formula	space group	system	measured	method	remark	magnetic moment [μB per atom]
cubic AlMoMnW	F-43m	-	-	AM05+SOC	-	0.48
orthorhombic MnFrBr₂Cl	Cmcm	-	-	DD-PBE0	not the ground state	1.00
monoclinic Ir₅Co₃Nb₄	P2/m	-	-	DFT-r2SCAN	-	0.51
tetragonal CoPtHf₄	P4/mmm	-	-	DFT-PBEsol	-	0.08
TiBiS2	P-6m2	+3.6% shear strain between [11-20] and [0001]	-	DFT-HSE06	-	0.23
tetragonal Co₂Ti₂Dy	I4/mmm	uniaxial strain ε = -0.75% along [100]	-	DFT-PBEsol	-	0.97
tetragonal Co₂MnMg	P4/mmm	under biaxial strain of -0.75% in the (001) plane	-	DFT-HSE06	doubtful: it relaxed to a cell whose proportions differ from the given one's by over 8%	1.91
orthorhombic InPrSe₂	Amm2	-	-	DFT-r2SCAN	-	0.55
rhombohedral PtNiF₆	R-3	-	saturation moment per atom = 0.136 μB (LiSbF6 type, 4.2 K, magnetization vs 1/H)	PBEsol+SOC	-	0.25
orthorhombic Fe₂MnRu₆Nb₃	Immm	-	-	DFT (LDA)	-	1.07
tetragonal gadolinium orthoniobate (GdNbO₄)	I4₁/amd	at the lattice parameters of GdVO₄	-	DFT-HSE06	-	1.17
IrRuNi2Si2	P4mm	-	-	DFT-r2SCAN	-	0.33